Simulation summary

GdH3O3 [P63/m], neutral O vacancy, 28-atom cell
functional: DFT (PBE)
mean outward shift of the defect site's first shell of neighbours: -1.007 Å
largest shift of a host atom: 1.007 Å

fcc Cu
functional: DFT (PBE)
density of states within about 0.2 eV of the Fermi level: 0.299 states/eV per atom
mean Fermi velocity: 10.89 10⁵ m/s

WMoS2Se2 [P-6m2], neutral selenium self-interstitial (Se_i), 24-atom cell
functional: r2SCAN meta-GGA
computed gap between filled and empty levels: 0.000 eV

(001) rock-salt SnTe surface [Fm-3m], 12.6 Å film
functional: HSE06 hybrid DFT
remark: doubtful: the k-points may have missed a band edge, or a crossing of bands
ionization potential: 4.33 eV